Crystal; Symmetry; Method; Result
NbRuMo4; P3m1; r2SCAN; "phonon contribution to the basal-plane electrical resistivity at room temperature 39.06 μΩ·cm; e-ph resistivity at room temperature (I ∥ c) 28.20 μΩ·cm; electron-phonon coupling constant λ 0.692; electronic mean free path ℓ at room temperature 3.934 nm"
In3PSb2; Imm2; LDA; heat of formation -0.12 eV per atom
Te3SeO8; Pm; PBEsol; electron effective mass 0.90 m₀
CdHfN2; I4_1/amd; WC; "elastic stiffness coefficient c13 134.5 GPa; elastic stiffness coefficient c33 210.3 GPa; elastic stiffness coefficient c44 102.5 GPa; Poisson's ratio (Voigt–Reuss–Hill average) 0.292; longitudinal wave velocity of the polycrystalline aggregate 5.458 km/s; aggregate shear-wave velocity VS 2.960 km/s"